DFT results

Within PBE+D3(BJ), a sheet of In3GaSe4 [Pm] (1 layer) (remark: doubtful) is found to have a hole mass (harmonic mean over directions) of 6.526 m_e.
A sheet of InGaS2 [P63mc] (2 layers) was studied in optB88-vdW (remark: doubtful), where its hole mass (harmonic mean over directions) equals 3.784 m_e.
Zn4Sn2SiGeO12 [R3] was studied in DFT (PBE), where its hole mass (harmonic mean over directions) equals 2.638 m_e, its shear modulus (Hill average) equals 87.75 GPa, its Young's modulus (Hill average) equals 227.8 GPa, its elastic constant C11 equals 341.8 GPa, its elastic constant C12 equals 148.8 GPa and its elastic constant C13 equals 113.2 GPa.
A sheet of ZrSnS4 [P2/m] (1 layer) was studied in PBE+D3(BJ) (remark: doubtful: the gap is so narrow that the bands may be inverted), where its hole mass (harmonic mean over directions) equals 0.333 m_e.
HfZrTiS6 [R3] was studied in PBE+D3(BJ), where its hole mass (harmonic mean over directions) equals 0.524 m_e.
Within DFT (PBEsol), MgCd2ZnS4 [Cm] is found to have a hole mass (harmonic mean over directions) of 0.456 m_e, a shear modulus (Hill average) of 19.92 GPa and a Young's modulus (Hill average) of 54.09 GPa.
ZrSn2GeO8 [I-4] was studied in DFT (PBEsol) (remark: doubtful), where its hole mass (harmonic mean over directions) equals 2.801 m_e.
Within PBE+D4, CaMgH4 [P21/m] is found to have a hole mass (harmonic mean over directions) of 1.054 m_e.
LaLuY2N3F3 [Pm] was studied in DFT (PBE), where its hole mass (harmonic mean over directions) equals 0.922 m_e.
Within LAK, ZrSn3Se8 [P-3m1] is found to have a hole mass (harmonic mean over directions) of 0.418 m_e.
Within DFT (PBE), ZrGeSi4O12 [C222] (remark: doubtful) is found to have a hole mass (harmonic mean over directions) of 2.477 m_e.
WMo2S3Se3 [Cm] was studied in optB86b-vdW, where its hole mass (harmonic mean over directions) equals 0.758 m_e.